{"formula": "ferroelectric LiNbO3", "sg": "R3c", "case": "Y on Nb's site", "xc": "DFT-r2SCAN", "remark": "this charge state isn't settled", "Bader charge on Y for defect charge state q = +4 [e]": 2.27, "Bader charge on Y for defect charge state q = +2 [e]": 2.25}
{"formula": "alpha-Si3N4", "case": "Y atom occupying a Si lattice site, on the 6c site with 4 N neighbours at a mean 1.74 Å", "xc": "DFT-r2SCAN", "Bader charge on Y for defect charge state q = -3 [e]": 2.02}